| formula | symmetry | system | method | remark | classical thermal barrier for electron capture from the 1D configuration-coordinate model, starting charge state -1 [eV] | Eb (Marcus), electron capture, q = -1 [eV] |
|---|---|---|---|---|---|---|
| monoclinic HfO2 | No. 14 | substitutional chromium impurity at the hafnium site, spin state with total moment 3 μB for defect charge -1 and 4 μB for defect charge -2 | HISS | one vibration describes it poorly; such barriers missed their lab check, and real ones can be far lower | 0.00 | 0.01 |